compound  space group  case  theory  mean distance to the nearest neighbour [Å]  distance between the film's outermost nuclei [Å]  shortest distance between two atoms [Å]
(11-20) CsRbPtC2 surface  P3m1, no. 156  11.0 Å thick film  hybrid DFT (HSE06)  2.118  8.871  1.259